Calculated properties

* MgSnGeO3 (space group Cm): r2SCANh (remark: doubtful: it includes the strain energy of another functional's geometry) energy of mixing from MgSn2O3 and MgGe2O3 in the C2/m structure 15.94 meV/atom